Within DFT-HSE06, C replacing O near the interface of an amorphous HfO2 layer on amorphous In3GaZn2O8 (distance from interface 2 into the amorphous In3GaZn2O8: 6.4 Å) (remark: one site in one model; the glass itself may hold the carrier; includes a wider rearrangement of the stack; this method missed its lab check) is found to have an ε(+6/+4) − E_VBM, a-In3GaZn2O8 of 2.24 eV.